Computed values

Q: What does LAK on r2SCAN geometries give for an O atom (bonded to 3 In and 1 Zn; 3.32 Å from the defect) at interstitial H (charge -1; as H on metal; nearest metals In at 1.7 Å, Zn at 2.7 Å, In at 2.7 Å, Zn at 3.9 Å and Ga at 3.9 Å) in low-density amorphous InGaZnO4 (5.53 g/cm³) (remark: such values missed their lab check; a learned potential made the glass; usually not the lowest form at this charge; includes a lasting rearrangement of the glass)?
A: The oxygen-17 quadrupolar coupling C_Q is 1.59 MHz.